DFT (PBEsol) predicts that a neutral Ir vacancy (9-fold site) in ScTiIr (P31m) (27-atom cell, from the pure elements) has a formation energy E_f of 4.19 eV.
r2SCAN meta-GGA gives Lu substituting for Mn in MnB (Cmcm) (12.5% Lu) a density of states within about 0.4 eV of the Fermi energy of 0.410 states/eV per atom, a near-E_F spin polarization of 3.88 %, a total spin magnetic moment of the cell of 14.71 μB and a highest spin magnetic moment among all atomic sites of 2.480 μB.
DFT (PBEsol) predicts that rhombohedral MgHgO2 (R-3m, No. 166) has a stiffness matrix element C44 of 5.23 GPa and a ν_H of 0.370.
r2SCAN meta-GGA gives Ir_Pt in L10 CoPt (P4/mmm, No. 123) (12.5% Ir doping) a density of states within about 0.4 eV of the Fermi energy of 0.847 states/eV per atom, a near-E_F spin polarization of -60.45 %, a total spin magnetic moment of the cell of 19.85 μB and a highest spin magnetic moment among all atomic sites of 2.150 μB.
HISS predicts that As_S (3-fold site) in rhombohedral Ir3S8 (R-3, No. 148) (1/24 substitution) (remark: doubtful: the cell isn't fully relaxed) has a density of states within about 0.4 eV of the Fermi energy of 0.013 states/eV per atom.
HISS+SOC gives the (110) surface of In3As2Sb (Cmc21) (8.6 Å film) an ionization energy of 5.41 eV.
HSE12s predicts that the tetragonal TlCuF3(100) surface (I4/mcm, No. 140) (film thickness 8.9 Å) (remark: doubtful: it includes the strain energy of another functional's geometry) has a surface energy per unit area of 0.19 J m-2.
r2SCAN+rVV10 predicts that Rh_Pb in pyrite-type PbO2 (1/8 substitution) (remark: doubtful: the moment doesn't fit the electron count, so bands are partly filled on this k-mesh) has a total spin magnetic moment of the cell of 1.286 μB and a highest spin magnetic moment among all atomic sites of 0.687 μB.
DFT (PBEsol) gives a slab cut parallel to the (101) plane of Nb2Cu (ca. 8 Å thick, outermost copper exchanged for lithium) an electron work function of 3.30 eV.
r2SCAN meta-GGA gives neutral S_Ag in trigonal Ag2Ti2HfS6 (P-31m, No. 162) (calculated in a cell of 33 atoms) a density of states within about 0.4 eV of the Fermi energy of 0.486 states/eV per atom.
HSE06 hybrid DFT predicts that K5AgO2Cl2 (Cmmm) has a computed largest gap near E_F of 3.179 eV and a computed energy gap between occupied and unoccupied states of 3.179 eV.
r2SCAN meta-GGA gives cubic Ca6Sn2O (Fm-3m, No. 225) an average electron effective mass of 0.13 mₑ.
HISS gives cubic MoO2 (Fm-3m, No. 225) a computed bandgap energy of 3.69 eV.
r2SCAN meta-GGA gives InAl3P4 (Cm) a lattice parameter a of 14.63 Å, a lattice parameter b of 3.937 Å and a cell parameter along the c axis of 6.821 Å.
HSE06 hybrid DFT gives Au substituting for Ir (10-fold site) in ZrIrSn (P-62c) (1 in 12) (remark: doubtful: it includes the strain energy of another functional's geometry) an energy of substitution of 0.65 eV.
PET-OMat-S (machine-learned potential) predicts that the tetragonal Pb2SSe(110) surface (P4/nmm, No. 129) (film thickness 12.3 Å) has a surface energy per unit area of 0.12 J m-2.
r2SCAN+D3(BJ)-ATM gives Lu_Mg (6-fold site) in trigonal Mg3Nb6O11 (P-3m1, No. 164) (1/6 substitution) an energy of substitution of -0.47 eV.
MS1 gives triclinic CaAsP2 (P-1, No. 2) a m_h* (harmonic average over directions) of 0.456 mₑ.
HSE06 hybrid DFT gives neutral Vac_Nb (site 2 of 7) in monoclinic TaNb7As2P6 (Cm, No. 8) (calculated in a cell of 32 atoms) a density of states within about 0.4 eV of the Fermi energy of 0.315 states/eV per atom.
HISS predicts that the monoclinic RbSb2(110) surface (C2/m, No. 12) (film thickness 8.0 Å) (remark: doubtful: it includes the strain energy of another functional's geometry) has a surface energy per unit area of 0.35 J m-2.
r2SCAN meta-GGA predicts that the hexagonal Ti6Bi2P(10-10) surface (P-62m, No. 189) (film thickness 18.8 Å) has an electron work function of 3.96 eV.
HSE06 hybrid DFT predicts that tetragonal Ge11Si (P-4m2, No. 115) has a computed largest gap near E_F of 0.835 eV and a computed energy gap between occupied and unoccupied states of 0.835 eV.
r2SCAN+SOC gives the tetragonal Hf2MoPd(110) surface (P4/mmm, No. 123) (film thickness 9.3 Å) (remark: doubtful: it includes the strain energy of another functional's geometry) a surface energy per unit area of 2.20 J m-2.
r2SCAN meta-GGA gives LaRu2GeP (I4mm) a lattice parameter a of 4.178 Å and a cell parameter along the c axis of 10.27 Å.